Calculated properties

## PdIn2 (I4/mcm)
optB88-vdW results
remark: doubtful
density of states within about 0.2 eV of the Fermi energy: 0.378 states/eV per atom

## HfAu2Cu (P4/mmm)
GGA-PBEsol results
density of states within about 0.2 eV of the Fermi energy: 0.647 states/eV per atom
mean Fermi speed: 4.571 10⁵ m/s

## YPdAuAg (I-4m2)
r²SCAN results
density of states within about 0.2 eV of the Fermi energy: 0.488 states/eV per atom
mean Fermi speed: 4.891 10⁵ m/s
isotropically averaged Drude plasma energy: 4.614 eV
Drude plasma frequency for light polarized in the basal plane: 4.815 eV
unscreened plasma frequency along c: 4.182 eV
product of resistivity and electron mean free path, averaged over directions: 14.30 10⁻¹⁶ Ω m²

## Ti2Nb2N3 (C2/m)
SOGGA results
density of states within about 0.2 eV of the Fermi energy: 0.458 states/eV per atom

## PdNiGe (P4/nmm), +1.5% uniaxial strain along [110]
HSE results
density of states within about 0.2 eV of the Fermi energy: 0.133 states/eV per atom
ΔE vs. the undeformed cell: 1.959 meV/atom
uniaxial stress (tension positive): 3.108 GPa

## Ca3Mg3In2 (P-62m)
r2SCAN+D3(BJ) results
remark: doubtful
density of states within about 0.2 eV of the Fermi energy: 0.501 states/eV per atom

## TiAg (P4/mmm)
PBEsol+SOC results
density of states within about 0.2 eV of the Fermi energy: 1.311 states/eV per atom
mean Fermi speed: 3.639 10⁵ m/s

## ordered ZrIn0.5Al0.5 (P4/mmm), -0.5% biaxial strain in the (100) plane
HISS results
density of states within about 0.2 eV of the Fermi energy: 0.465 states/eV per atom
mean Fermi speed: 5.593 10⁵ m/s
ΔE vs. the undeformed cell: 0.861 meV/atom
mean biaxial stress (tension positive): -1.234 GPa

## SrMgZn2 (R-3m), on the lattice of SrMgCu2
GGA-PBEsol results
density of states within about 0.2 eV of the Fermi energy: 0.605 states/eV per atom
mean Fermi speed: 5.271 10⁵ m/s
isotropically averaged Drude plasma energy: 5.393 eV
Drude plasma frequency for light polarized in the basal plane: 5.895 eV
unscreened plasma frequency along c: 4.212 eV
product of resistivity and electron mean free path, averaged over directions: 11.77 10⁻¹⁶ Ω m²

## CaLiSn (I4/mmm), on the lattice of CaLiBi
r²SCAN results
remark: doubtful
density of states within about 0.2 eV of the Fermi energy: 0.643 states/eV per atom

## Mg2LaZn2 (I4/mmm), -1% biaxial strain in the (110) plane
GGA-PBEsol results
density of states within about 0.2 eV of the Fermi energy: 0.876 states/eV per atom
ΔE vs. the undeformed cell: 1.457 meV/atom
mean biaxial stress (tension positive): -1.036 GPa

## 1T-TiTe2 (P-3m1)
HSE06+D3(BJ) results
density of states within about 0.2 eV of the Fermi energy: 0.309 states/eV per atom
mean Fermi speed: 5.581 10⁵ m/s

## LaAl3 (Pm-3m)
SG4 results
remark: doubtful
density of states within about 0.2 eV of the Fermi energy: 0.451 states/eV per atom
mean Fermi speed: 6.036 10⁵ m/s

## ordered W0.75Mo0.25C (Pmm2)
GGA-PBEsol results
density of states within about 0.2 eV of the Fermi energy: 0.173 states/eV per atom
polycrystalline shear modulus in the Voigt-Reuss-Hill approximation: 287.0 GPa
E_VRH: 694.7 GPa
ν_VRH: 0.210
polycrystalline longitudinal elastic wave velocity v_l: 7.455 km s⁻¹
transverse elastic wave velocity in the polycrystal: 4.515 km s⁻¹

## eta-AuSn4 (Ccce), +1.6% uniaxial strain along [100]
GGA-PBEsol results
density of states within about 0.2 eV of the Fermi energy: 0.455 states/eV per atom
uniaxial stress (tension positive): 0.857 GPa

## C49 TiSi2 (Cmcm), -2% biaxial strain in the (100) plane
HSE results
density of states within about 0.2 eV of the Fermi energy: 0.197 states/eV per atom
ΔE vs. the undeformed cell: 10.70 meV/atom
mean biaxial stress (tension positive): -6.275 GPa